Relaxed structures from a DFT study of Pt on Nb's site at the coherent twin boundary on (112) in Nb (Im-3m)

They can include metastable forms and reference structures, such as a clean host or a free molecule. Learned potentials proposed many of the starting structures, and made any amorphous part.

A guest at one site (Nb155Pt), relaxed in r2SCAN with the slip held:
156
Lattice="0 -9.3442 0 8.5832 4.6721 0 0 0 35.1298" pbc="T T T"
Nb 0.499 -7.008 0.671
Nb 3.36 -7.008 0.671
Nb 0.501 -2.336 0.671
Nb 3.358 -2.336 0.669
Nb 6.217 -2.336 0.671
Nb 6.226 2.336 0.668
Nb 2.411 -4.673 2.018
Nb 5.278 -4.675 2.014
Nb 8.137 -4.671 2.013
Nb 2.411 0.001 2.018
Nb 5.278 0.003 2.014
Nb 8.137 -0.001 2.013
Nb 1.452 -7.008 3.377
Nb 1.465 -2.336 3.375
Nb 4.324 -2.336 3.366
Nb 7.172 -2.336 3.364
Nb 4.326 2.336 3.351
Nb 7.183 2.336 3.371
Nb 0.501 -4.677 4.731
Nb 3.363 -4.677 4.733
Nb 6.222 -4.67 4.727
Nb 0.501 0.005 4.731
Nb 3.363 0.005 4.733
Nb 6.222 -0.002 4.727
Nb 2.408 -7.008 6.069
Nb 2.404 -2.336 6.05
Nb 5.253 -2.336 6.069
Nb 8.111 -2.336 6.078
Nb 5.229 2.336 6.053
Nb 8.125 2.336 6.067
Nb 1.437 -4.678 7.376
Nb 4.298 -4.681 7.4
Nb 7.164 -4.688 7.376
Nb 1.437 0.006 7.376
Nb 4.298 0.009 7.4
Nb 7.164 0.015 7.376
Pt 0.595 -7.008 8.697
Nb 3.462 -7.008 8.776
Nb 0.614 -2.336 8.775
Nb 3.43 -2.336 8.764
Nb 6.323 -2.336 8.751
Nb 6.355 2.336 8.763
Nb 2.01 -4.721 10.101
Nb 4.889 -4.672 10.117
Nb 7.741 -4.642 10.107
Nb 2.01 0.049 10.101
Nb 4.889 0 10.117
Nb 7.741 -0.03 10.107
Nb 2.884 -7.008 11.531
Nb 0.006 -2.336 11.484
Nb 2.857 -2.336 11.495
Nb 5.724 -2.336 11.485
Nb 8.582 -2.336 11.456
Nb 5.731 2.336 11.504
Nb 0.941 -4.687 12.794
Nb 3.813 -4.67 12.812
Nb 6.678 -4.661 12.818
Nb 0.941 0.015 12.794
Nb 3.813 -0.002 12.812
Nb 6.678 -0.011 12.818
Nb 1.93 -2.336 14.145
Nb 1.924 -7.008 14.153
Nb 4.786 -2.336 14.166
Nb 7.646 -2.336 14.175
Nb 4.805 2.336 14.171
Nb 7.66 2.336 14.152
Nb 0.027 -4.675 15.509
Nb 2.889 -4.673 15.504
Nb 5.752 -4.672 15.518
Nb 0.027 0.003 15.509
Nb 2.889 0.001 15.504
Nb 5.752 0 15.518
Nb 0.987 -7.008 16.863
Nb 3.851 -7.008 16.866
Nb 0.985 -2.336 16.856
Nb 3.839 -2.336 16.864
Nb 6.7 -2.336 16.87
Nb 6.709 2.336 16.864
Nb 1.932 -4.672 18.208
Nb 4.792 -4.674 18.217
Nb 7.655 -4.673 18.217
Nb 1.932 0 18.208
Nb 4.792 0.002 18.217
Nb 7.655 0.001 18.217
Nb 0.02 -7.008 19.562
Nb 2.879 -7.008 19.556
Nb 0.017 -2.336 19.559
Nb 2.878 -2.336 19.557
Nb 5.74 -2.336 19.561
Nb 5.741 2.336 19.564
Nb 0.973 -4.671 20.914
Nb 3.834 -4.673 20.914
Nb 6.696 -4.673 20.916
Nb 0.973 -0.001 20.914
Nb 3.834 0 20.914
Nb 6.696 0.001 20.916
Nb 1.93 -7.008 22.269
Nb 1.929 -2.336 22.269
Nb 4.79 -2.336 22.27
Nb 7.653 -2.336 22.27
Nb 4.79 2.336 22.272
Nb 7.651 2.336 22.273
Nb 0.043 -4.672 23.615
Nb 2.903 -4.672 23.614
Nb 5.765 -4.672 23.616
Nb 0.043 0 23.615
Nb 2.903 0 23.614
Nb 5.765 0 23.616
Nb 0.986 -7.008 24.94
Nb 3.846 -7.008 24.94
Nb 0.986 -2.336 24.94
Nb 3.847 -2.336 24.939
Nb 6.708 -2.336 24.941
Nb 6.708 2.336 24.942
Nb 1.826 -4.672 26.323
Nb 4.687 -4.672 26.323
Nb 7.549 -4.672 26.322
Nb 1.826 0 26.323
Nb 4.687 0 26.323
Nb 7.549 0 26.322
Nb 0.392 -7.008 27.687
Nb 3.255 -7.008 27.687
Nb 0.394 -2.336 27.687
Nb 3.256 -2.336 27.689
Nb 6.116 -2.336 27.688
Nb 6.115 2.336 27.687
Nb 2.411 -4.671 29.07
Nb 5.272 -4.672 29.07
Nb 8.134 -4.672 29.07
Nb 2.411 -0.001 29.07
Nb 5.272 -0.001 29.07
Nb 8.134 0 29.07
Nb 1.468 -7.008 30.394
Nb 1.466 -2.336 30.395
Nb 4.328 -2.336 30.395
Nb 7.191 -2.336 30.395
Nb 4.329 2.336 30.394
Nb 7.189 2.336 30.393
Nb 0.494 -4.672 31.742
Nb 3.354 -4.672 31.741
Nb 6.216 -4.672 31.739
Nb 0.494 0 31.742
Nb 3.354 0 31.741
Nb 6.216 0 31.739
Nb 2.4 -7.008 33.096
Nb 2.4 -2.336 33.096
Nb 5.26 -2.336 33.095
Nb 8.121 -2.336 33.094
Nb 5.261 2.336 33.093
Nb 8.121 2.336 33.095
Nb 4.305 -4.673 34.448
Nb 7.167 -4.673 34.448
Nb 4.305 0.001 34.448
Nb 7.167 0.001 34.448
Nb 1.444 -4.673 34.452
Nb 1.444 0.001 34.452

A guest at one site (Nb155Pt), relaxed in r2SCAN with the slip held:
156
Lattice="0 -9.3442 0 8.5832 4.6721 0 0 0 35.1298" pbc="T T T"
Nb 0.5 -7.004 0.662
Nb 3.36 -7.009 0.662
Nb 0.5 -2.34 0.662
Nb 3.36 -2.335 0.662
Nb 6.222 -2.327 0.671
Nb 6.222 2.327 0.671
Nb 2.426 -4.672 2.01
Nb 5.278 -4.672 2.007
Nb 8.13 -4.672 1.999
Nb 2.418 0 2.017
Nb 5.29 0 2.002
Nb 8.141 0 2.022
Nb 1.458 -7.007 3.362
Nb 1.458 -2.337 3.362
Nb 4.32 -2.333 3.374
Nb 7.188 -2.338 3.384
Nb 4.32 2.333 3.374
Nb 7.188 2.338 3.384
Nb 0.507 -4.672 4.73
Nb 3.383 -4.672 4.705
Nb 6.241 -4.672 4.724
Nb 0.503 0 4.67
Nb 3.357 0 4.719
Nb 6.196 0 4.72
Nb 2.4 -6.995 6.035
Nb 2.4 -2.349 6.035
Nb 5.263 -2.342 6.069
Nb 8.129 -2.346 6.057
Nb 5.263 2.342 6.069
Nb 8.129 2.346 6.057
Pt 1.461 0 7.305
Nb 1.44 -4.672 7.373
Nb 4.284 -4.672 7.375
Nb 7.185 -4.672 7.403
Nb 4.296 0 7.386
Nb 7.181 0 7.374
Nb 0.591 -7.027 8.743
Nb 3.429 -7.016 8.749
Nb 0.591 -2.317 8.743
Nb 3.429 -2.328 8.749
Nb 6.31 -2.338 8.756
Nb 6.31 2.338 8.756
Nb 2.012 -4.672 10.101
Nb 4.87 -4.672 10.127
Nb 1.98 0 10.111
Nb 4.883 0 10.094
Nb 7.761 0 10.115
Nb 7.675 -4.672 10.171
Nb 2.849 -7.034 11.484
Nb 2.849 -2.31 11.484
Nb 5.711 -2.331 11.504
Nb 8.577 -2.341 11.488
Nb 5.711 2.331 11.504
Nb 8.577 2.341 11.488
Nb 0.946 -4.672 12.813
Nb 3.8 -4.672 12.817
Nb 6.653 -4.672 12.834
Nb 0.949 0 12.813
Nb 3.818 0 12.813
Nb 6.676 0 12.826
Nb 1.933 -7.013 14.156
Nb 1.933 -2.331 14.156
Nb 4.785 -2.331 14.161
Nb 7.652 -2.334 14.166
Nb 4.785 2.331 14.161
Nb 7.652 2.334 14.166
Nb 0.028 -4.672 15.516
Nb 2.889 -4.672 15.508
Nb 5.75 -4.672 15.512
Nb 0.031 0 15.516
Nb 2.888 0 15.518
Nb 5.749 0 15.519
Nb 0.986 -7.008 16.868
Nb 3.846 -7.008 16.869
Nb 0.986 -2.336 16.868
Nb 3.846 -2.336 16.869
Nb 6.708 -2.337 16.874
Nb 6.708 2.337 16.874
Nb 1.936 -4.672 18.212
Nb 4.798 -4.672 18.215
Nb 7.658 -4.672 18.222
Nb 1.935 0 18.217
Nb 4.797 0 18.219
Nb 7.659 0 18.218
Nb 0.024 -7.007 19.565
Nb 2.884 -7.007 19.561
Nb 0.024 -2.337 19.565
Nb 2.884 -2.338 19.561
Nb 5.745 -2.336 19.564
Nb 5.745 2.336 19.564
Nb 0.98 -4.672 20.918
Nb 3.84 -4.672 20.917
Nb 6.702 -4.672 20.918
Nb 0.98 0 20.919
Nb 3.841 0 20.918
Nb 6.702 0 20.92
Nb 1.936 -7.008 22.272
Nb 1.936 -2.336 22.272
Nb 4.796 -2.336 22.272
Nb 7.658 -2.336 22.274
Nb 4.796 2.336 22.272
Nb 7.658 2.336 22.274
Nb 0.048 -4.672 23.618
Nb 2.908 -4.672 23.616
Nb 5.77 -4.672 23.617
Nb 0.049 0 23.618
Nb 2.91 0 23.616
Nb 5.77 0 23.618
Nb 0.991 -7.008 24.943
Nb 3.853 -7.008 24.942
Nb 0.991 -2.336 24.943
Nb 3.853 -2.336 24.942
Nb 6.714 -2.337 24.943
Nb 6.714 2.337 24.943
Nb 1.83 -4.672 26.324
Nb 4.692 -4.672 26.323
Nb 7.554 -4.672 26.324
Nb 1.83 0 26.324
Nb 4.692 0 26.325
Nb 7.553 0 26.324
Nb 0.392 -7.009 27.689
Nb 3.253 -7.008 27.687
Nb 0.392 -2.335 27.689
Nb 3.253 -2.336 27.687
Nb 6.113 -2.337 27.687
Nb 6.113 2.337 27.687
Nb 2.41 -4.672 29.071
Nb 5.271 -4.672 29.074
Nb 8.132 -4.672 29.074
Nb 2.411 0 29.069
Nb 5.272 0 29.071
Nb 8.133 0 29.069
Nb 1.465 -7.008 30.395
Nb 1.465 -2.337 30.395
Nb 4.327 -2.336 30.395
Nb 7.187 -2.337 30.396
Nb 4.327 2.336 30.395
Nb 7.187 2.337 30.396
Nb 0.49 -4.672 31.74
Nb 3.353 -4.672 31.739
Nb 6.215 -4.672 31.743
Nb 0.491 0 31.739
Nb 3.354 0 31.736
Nb 6.213 0 31.737
Nb 2.398 -7.009 33.091
Nb 2.398 -2.335 33.091
Nb 5.258 -2.335 33.092
Nb 8.121 -2.335 33.095
Nb 5.258 2.335 33.092
Nb 8.121 2.335 33.095
Nb 1.448 -4.672 34.45
Nb 4.307 -4.672 34.449
Nb 1.447 0 34.448
Nb 7.167 0 34.449
Nb 7.166 -4.672 34.461
Nb 4.305 0 34.454

A guest at one site (Nb155Pt), relaxed in r2SCAN with the slip held:
156
Lattice="0 -9.3442 0 8.5832 4.6721 0 0 0 35.1298" pbc="T T T"
Nb 0.499 -7.008 0.662
Nb 3.366 -7.008 0.677
Nb 0.508 -2.336 0.675
Nb 3.37 -2.336 0.675
Nb 6.226 -2.336 0.667
Nb 6.237 2.336 0.652
Nb 2.413 -4.673 2.019
Nb 5.272 -4.676 2.022
Nb 8.146 -4.669 2.024
Nb 2.413 0 2.019
Nb 5.272 0.004 2.022
Nb 8.146 -0.003 2.024
Nb 1.46 -7.008 3.358
Nb 1.452 -2.336 3.381
Nb 4.324 -2.336 3.351
Nb 7.185 -2.336 3.371
Nb 4.305 2.336 3.368
Nb 7.146 2.336 3.354
Nb 0.506 -4.683 4.718
Nb 3.361 -4.674 4.71
Nb 6.225 -4.673 4.72
Nb 0.506 0.011 4.718
Nb 3.361 0.002 4.71
Nb 6.225 0.001 4.72
Pt 2.39 -7.008 6.05
Nb 5.229 -2.336 6.045
Nb 5.244 2.336 6.046
Nb 8.123 2.336 6.05
Nb 2.389 -2.336 6.054
Nb 8.103 -2.336 6.051
Nb 1.428 -4.659 7.365
Nb 4.274 -4.694 7.37
Nb 7.149 -4.675 7.368
Nb 1.428 -0.013 7.365
Nb 4.274 0.022 7.37
Nb 7.149 0.003 7.368
Nb 0.6 -7.008 8.724
Nb 3.438 -7.008 8.746
Nb 3.45 -2.336 8.741
Nb 6.277 2.336 8.74
Nb 0.568 -2.336 8.769
Nb 6.352 -2.336 8.75
Nb 2.037 -4.68 10.103
Nb 4.892 -4.666 10.093
Nb 7.764 -4.671 10.102
Nb 2.037 0.008 10.103
Nb 4.892 -0.006 10.093
Nb 7.764 -0.001 10.102
Nb 0.017 -7.008 11.492
Nb 2.874 -7.008 11.497
Nb 0.01 -2.336 11.499
Nb 2.873 -2.336 11.481
Nb 5.741 -2.336 11.485
Nb 5.731 2.336 11.492
Nb 0.958 -4.674 12.819
Nb 3.821 -4.672 12.812
Nb 6.681 -4.667 12.813
Nb 0.958 0.002 12.819
Nb 3.821 0 12.812
Nb 6.681 -0.005 12.813
Nb 1.937 -7.008 14.156
Nb 1.933 -2.336 14.157
Nb 4.794 -2.336 14.153
Nb 7.654 -2.336 14.16
Nb 4.797 2.336 14.158
Nb 7.654 2.336 14.156
Nb 0.027 -4.674 15.516
Nb 2.888 -4.671 15.514
Nb 5.749 -4.671 15.513
Nb 0.027 0.001 15.516
Nb 2.888 -0.001 15.514
Nb 5.749 -0.001 15.513
Nb 0.982 -7.008 16.871
Nb 3.843 -7.008 16.868
Nb 0.982 -2.336 16.87
Nb 3.841 -2.336 16.867
Nb 6.703 -2.336 16.871
Nb 6.704 2.336 16.869
Nb 1.928 -4.671 18.217
Nb 4.788 -4.672 18.215
Nb 7.65 -4.672 18.216
Nb 1.928 -0.001 18.217
Nb 4.788 0 18.215
Nb 7.65 0 18.216
Nb 0.013 -7.008 19.564
Nb 2.874 -7.008 19.563
Nb 0.013 -2.336 19.564
Nb 2.874 -2.336 19.565
Nb 5.734 -2.336 19.564
Nb 5.734 2.336 19.563
Nb 0.968 -4.672 20.92
Nb 3.83 -4.672 20.919
Nb 6.69 -4.672 20.919
Nb 0.968 0 20.92
Nb 3.83 0 20.919
Nb 6.69 0 20.919
Nb 1.924 -7.008 22.273
Nb 1.924 -2.336 22.275
Nb 4.786 -2.336 22.274
Nb 7.647 -2.336 22.274
Nb 4.785 2.336 22.273
Nb 7.646 2.336 22.275
Nb 0.037 -4.672 23.619
Nb 2.898 -4.672 23.619
Nb 5.759 -4.672 23.619
Nb 0.037 0 23.619
Nb 2.898 0 23.619
Nb 5.759 0 23.619
Nb 0.98 -7.008 24.944
Nb 3.841 -7.008 24.944
Nb 0.981 -2.336 24.944
Nb 3.843 -2.336 24.945
Nb 6.703 -2.336 24.944
Nb 6.703 2.336 24.944
Nb 1.824 -4.673 26.326
Nb 4.685 -4.671 26.327
Nb 7.547 -4.672 26.327
Nb 1.824 0.001 26.326
Nb 4.685 -0.001 26.327
Nb 7.547 0 26.327
Nb 0.396 -7.008 27.694
Nb 3.257 -7.008 27.69
Nb 0.397 -2.336 27.69
Nb 3.256 -2.336 27.692
Nb 6.119 -2.336 27.692
Nb 6.119 2.336 27.691
Nb 2.417 -4.672 29.074
Nb 5.278 -4.672 29.074
Nb 8.139 -4.672 29.074
Nb 2.417 0 29.074
Nb 5.278 -0.001 29.074
Nb 8.139 0 29.074
Nb 1.474 -7.008 30.398
Nb 1.473 -2.336 30.399
Nb 4.334 -2.336 30.4
Nb 7.196 -2.336 30.4
Nb 4.336 2.336 30.397
Nb 7.195 2.336 30.397
Nb 0.502 -4.672 31.742
Nb 3.363 -4.672 31.745
Nb 6.223 -4.673 31.743
Nb 0.502 0 31.742
Nb 3.363 0 31.745
Nb 6.223 0.001 31.743
Nb 2.408 -7.008 33.102
Nb 2.41 -2.336 33.102
Nb 5.266 -2.336 33.099
Nb 8.126 -2.336 33.106
Nb 5.269 2.336 33.103
Nb 8.133 2.336 33.096
Nb 1.45 -4.671 34.454
Nb 4.31 -4.673 34.455
Nb 7.175 -4.676 34.456
Nb 1.45 -0.001 34.454
Nb 4.31 0 34.455
Nb 7.175 0.004 34.456

A guest at one site (Nb155Pt), relaxed in r2SCAN with the slip held:
156
Lattice="0 -9.3442 0 8.5832 4.6721 0 0 0 35.1298" pbc="T T T"
Nb 0.506 -7.015 0.666
Nb 3.363 -7.008 0.658
Nb 0.506 -2.329 0.666
Nb 3.363 -2.336 0.658
Nb 6.227 -2.337 0.67
Nb 6.227 2.337 0.67
Nb 2.412 -4.672 2.001
Nb 5.254 -4.672 2.006
Nb 8.129 -4.672 2.005
Pt 2.407 0 2.001
Nb 5.276 0 1.999
Nb 8.153 0 2.001
Nb 1.451 -7.011 3.35
Nb 1.451 -2.333 3.35
Nb 4.303 -2.323 3.345
Nb 7.172 -2.335 3.345
Nb 4.303 2.323 3.345
Nb 7.172 2.335 3.345
Nb 0.491 -4.672 4.706
Nb 3.36 -4.672 4.687
Nb 6.245 -4.672 4.711
Nb 0.507 0 4.691
Nb 3.359 0 4.7
Nb 6.216 0 4.694
Nb 2.389 -7.01 6.031
Nb 2.389 -2.334 6.031
Nb 5.242 -2.333 6.027
Nb 8.114 -2.337 6.033
Nb 5.242 2.333 6.027
Nb 8.114 2.337 6.033
Nb 1.439 0 7.348
Nb 1.438 -4.672 7.361
Nb 4.299 -4.672 7.356
Nb 7.152 -4.672 7.375
Nb 4.301 0 7.369
Nb 7.162 0 7.368
Nb 0.599 -7.01 8.743
Nb 3.458 -7.008 8.745
Nb 0.599 -2.334 8.743
Nb 3.458 -2.336 8.745
Nb 6.318 -2.339 8.74
Nb 6.318 2.339 8.74
Nb 2.027 -4.672 10.11
Nb 4.888 -4.672 10.107
Nb 7.751 -4.672 10.108
Nb 2.03 0 10.106
Nb 4.895 0 10.108
Nb 7.754 0 10.107
Nb 0.011 -7.009 11.491
Nb 2.872 -7.01 11.491
Nb 0.011 -2.335 11.491
Nb 2.872 -2.335 11.491
Nb 5.733 -2.337 11.492
Nb 5.733 2.337 11.492
Nb 0.954 -4.672 12.817
Nb 3.816 -4.672 12.817
Nb 6.676 -4.672 12.818
Nb 0.955 0 12.815
Nb 3.817 0 12.818
Nb 6.678 0 12.817
Nb 1.929 -7.008 14.161
Nb 1.929 -2.336 14.161
Nb 4.79 -2.336 14.162
Nb 7.651 -2.337 14.162
Nb 4.79 2.336 14.162
Nb 7.651 2.337 14.162
Nb 0.025 -4.672 15.517
Nb 2.885 -4.672 15.518
Nb 5.747 -4.672 15.517
Nb 0.026 0 15.517
Nb 2.886 0 15.518
Nb 5.747 0 15.518
Nb 0.981 -7.009 16.873
Nb 3.842 -7.008 16.873
Nb 0.981 -2.336 16.873
Nb 3.842 -2.336 16.873
Nb 6.703 -2.336 16.873
Nb 6.703 2.336 16.873
Nb 1.928 -4.672 18.22
Nb 4.789 -4.672 18.22
Nb 7.651 -4.672 18.221
Nb 1.928 0 18.221
Nb 4.789 0 18.221
Nb 7.65 0 18.22
Nb 0.014 -7.008 19.568
Nb 2.875 -7.008 19.568
Nb 0.014 -2.336 19.568
Nb 2.875 -2.336 19.568
Nb 5.737 -2.336 19.568
Nb 5.737 2.336 19.568
Nb 0.971 -4.672 20.924
Nb 3.832 -4.672 20.923
Nb 6.693 -4.672 20.923
Nb 0.97 0 20.924
Nb 3.832 0 20.923
Nb 6.693 0 20.923
Nb 1.928 -7.008 22.279
Nb 1.928 -2.336 22.279
Nb 4.789 -2.336 22.279
Nb 7.65 -2.337 22.279
Nb 4.789 2.336 22.279
Nb 7.65 2.337 22.279
Nb 0.041 -4.672 23.624
Nb 2.902 -4.672 23.625
Nb 5.763 -4.672 23.624
Nb 0.041 0 23.625
Nb 2.902 0 23.623
Nb 5.763 0 23.623
Nb 0.985 -7.008 24.949
Nb 3.847 -7.008 24.95
Nb 0.985 -2.336 24.949
Nb 3.847 -2.336 24.95
Nb 6.708 -2.337 24.949
Nb 6.708 2.337 24.949
Nb 1.828 -4.672 26.333
Nb 4.69 -4.672 26.332
Nb 7.551 -4.672 26.334
Nb 1.829 0 26.329
Nb 4.691 0 26.331
Nb 7.551 0 26.33
Nb 0.398 -7.007 27.695
Nb 3.258 -7.01 27.697
Nb 0.398 -2.337 27.695
Nb 3.258 -2.335 27.697
Nb 6.118 -2.335 27.696
Nb 6.118 2.335 27.696
Nb 2.418 -4.672 29.083
Nb 5.277 -4.672 29.079
Nb 8.137 -4.672 29.087
Nb 2.417 0 29.082
Nb 5.278 0 29.084
Nb 8.142 0 29.078
Nb 1.473 -7.008 30.404
Nb 1.473 -2.337 30.404
Nb 4.333 -2.335 30.407
Nb 7.196 -2.333 30.406
Nb 4.333 2.335 30.407
Nb 7.196 2.333 30.406
Nb 6.221 -4.672 31.747
Nb 0.492 0 31.744
Nb 6.228 0 31.733
Nb 0.502 -4.672 31.752
Nb 3.364 -4.672 31.751
Nb 3.36 0 31.759
Nb 2.399 -7.01 33.107
Nb 2.399 -2.334 33.107
Nb 5.259 -2.332 33.112
Nb 8.129 -2.339 33.11
Nb 5.259 2.332 33.112
Nb 8.129 2.339 33.11
Nb 4.315 -4.672 34.443
Nb 7.139 0 34.439
Nb 1.446 -4.672 34.462
Nb 7.175 -4.672 34.455
Nb 1.45 0 34.451
Nb 4.3 0 34.461

A guest at one site (Nb155Pt), relaxed in r2SCAN with the slip held:
156
Lattice="0 -9.3442 0 8.5832 4.6721 0 0 0 35.1298" pbc="T T T"
Pt 0.498 -7.008 0.657
Nb 3.363 -7.008 0.656
Nb 0.498 -2.336 0.657
Nb 3.341 -2.336 0.659
Nb 6.216 -2.336 0.658
Nb 6.239 2.336 0.655
Nb 2.4 -4.68 1.989
Nb 5.265 -4.674 1.99
Nb 8.129 -4.672 2
Nb 2.4 0.007 1.989
Nb 5.265 0.002 1.99
Nb 8.129 0 2
Nb 1.449 -7.008 3.345
Nb 1.456 -2.336 3.336
Nb 7.185 -2.336 3.334
Nb 4.308 2.336 3.341
Nb 4.343 -2.336 3.359
Nb 7.171 2.336 3.354
Nb 0.502 -4.674 4.689
Nb 3.354 -4.675 4.684
Nb 6.225 -4.67 4.686
Nb 0.502 0.002 4.689
Nb 3.354 0.003 4.684
Nb 6.225 -0.002 4.686
Nb 2.389 -7.008 6.042
Nb 2.382 -2.336 6.036
Nb 8.105 -2.336 6.027
Nb 5.245 2.336 6.04
Nb 8.103 2.336 6.037
Nb 5.237 -2.336 6.051
Nb 1.441 -4.671 7.364
Nb 4.302 -4.669 7.362
Nb 7.165 -4.672 7.361
Nb 1.441 -0.001 7.364
Nb 4.302 -0.003 7.362
Nb 7.165 0 7.361
Nb 0.598 -7.008 8.742
Nb 3.459 -7.008 8.739
Nb 0.594 -2.336 8.743
Nb 3.455 -2.336 8.746
Nb 6.318 -2.336 8.739
Nb 6.319 2.336 8.745
Nb 2.029 -4.673 10.112
Nb 4.891 -4.671 10.11
Nb 7.752 -4.671 10.109
Nb 2.029 0.001 10.112
Nb 4.891 -0.001 10.11
Nb 7.752 -0.001 10.109
Nb 0.013 -7.008 11.492
Nb 2.873 -7.008 11.492
Nb 0.009 -2.336 11.493
Nb 2.872 -2.336 11.493
Nb 5.733 -2.336 11.493
Nb 5.733 2.336 11.494
Nb 0.954 -4.672 12.818
Nb 3.815 -4.672 12.819
Nb 6.676 -4.672 12.818
Nb 0.954 0 12.818
Nb 3.815 0 12.819
Nb 6.676 0 12.818
Nb 1.929 -7.008 14.163
Nb 1.929 -2.336 14.163
Nb 4.79 -2.336 14.163
Nb 7.651 -2.336 14.163
Nb 4.79 2.336 14.164
Nb 7.651 2.336 14.163
Nb 0.025 -4.672 15.519
Nb 2.885 -4.672 15.519
Nb 5.747 -4.672 15.518
Nb 0.025 0 15.519
Nb 2.885 0 15.519
Nb 5.747 0 15.518
Nb 0.981 -7.008 16.875
Nb 3.842 -7.008 16.875
Nb 0.981 -2.336 16.874
Nb 3.843 -2.336 16.874
Nb 6.704 -2.336 16.875
Nb 6.703 2.336 16.874
Nb 1.928 -4.672 18.222
Nb 4.79 -4.672 18.222
Nb 7.651 -4.672 18.222
Nb 1.928 0 18.222
Nb 4.79 0 18.222
Nb 7.651 0 18.222
Nb 0.015 -7.008 19.569
Nb 2.876 -7.008 19.569
Nb 0.015 -2.336 19.57
Nb 2.876 -2.336 19.57
Nb 5.737 -2.336 19.569
Nb 5.737 2.336 19.569
Nb 0.971 -4.672 20.925
Nb 3.833 -4.672 20.925
Nb 6.694 -4.672 20.925
Nb 0.971 0 20.925
Nb 3.833 0 20.925
Nb 6.694 0 20.925
Nb 1.928 -7.008 22.28
Nb 1.928 -2.336 22.281
Nb 4.789 -2.336 22.279
Nb 7.65 -2.336 22.281
Nb 4.789 2.336 22.28
Nb 7.65 2.336 22.28
Nb 0.042 -4.672 23.626
Nb 2.903 -4.672 23.626
Nb 5.764 -4.672 23.625
Nb 0.042 0 23.626
Nb 2.903 0 23.626
Nb 5.764 0 23.625
Nb 0.983 -7.008 24.952
Nb 3.846 -7.008 24.951
Nb 0.987 -2.336 24.951
Nb 3.846 -2.336 24.95
Nb 6.706 -2.336 24.952
Nb 6.707 2.336 24.951
Nb 1.827 -4.673 26.335
Nb 4.688 -4.673 26.334
Nb 7.55 -4.671 26.332
Nb 1.827 0.001 26.335
Nb 4.688 0.001 26.334
Nb 7.55 -0.001 26.332
Nb 0.398 -7.008 27.702
Nb 3.261 -7.008 27.704
Nb 0.402 -2.336 27.701
Nb 3.26 -2.336 27.698
Nb 6.12 -2.336 27.705
Nb 6.124 2.336 27.697
Nb 2.414 -4.672 29.083
Nb 5.277 -4.675 29.082
Nb 8.138 -4.674 29.079
Nb 2.414 0 29.083
Nb 5.277 0.003 29.082
Nb 8.138 0.001 29.079
Nb 1.474 -7.008 30.416
Nb 1.476 -2.336 30.407
Nb 4.334 -2.336 30.404
Nb 7.19 -2.336 30.401
Nb 4.342 2.336 30.392
Nb 7.197 2.336 30.407
Nb 0.494 -4.674 31.755
Nb 3.354 -4.674 31.757
Nb 6.225 -4.669 31.76
Nb 0.494 0.002 31.755
Nb 3.354 0.002 31.757
Nb 6.225 -0.003 31.76
Nb 2.394 -7.008 33.109
Nb 2.408 -2.336 33.089
Nb 5.271 -2.336 33.102
Nb 8.13 -2.336 33.099
Nb 5.236 2.336 33.085
Nb 8.123 2.336 33.108
Nb 1.45 -4.672 34.444
Nb 1.45 0 34.444
Nb 4.314 -4.67 34.453
Nb 7.179 -4.665 34.455
Nb 4.314 -0.002 34.453
Nb 7.179 -0.007 34.455
